The reaction Hf(hfac)* + 3 F* → Hf vacancy + HfF3(hfac)(g) at a top Hf atom (originally bonded to already come out onto the surface, 6.3 Å from its site, and has 6 F) on fluorinated monoclinic HfO2(-111), with 18.3 F per nm² (in a rebuilt form of the surface, 1.31 nm² cell) was studied in HSE06-D3(BJ)//r²SCAN+rVV10 (remark: not checked against measurements; the surface has many rebuilt forms, and lower ones may exist; the surface is metastable, as it has a lower form), where its desorption energy of the etching product equals 2.85 eV.